First-principles data

formula & system & functional & remark & min. d(H–Hf), adsorbate H to surface Hf [Å] & largest change in B-H bond length on adsorption [Å] \\
\hline
B2H6 adsorbed on bare monoclinic HfO2(001) & coverage 0.95 per nm², intact & r2SCAN+rVV10 & the surface is metastable, as it has a lower form; at best metastable, as a reacted form is lower in r2SCAN+rVV10; a bond of the surface opens & 2.20 & 0.034 \\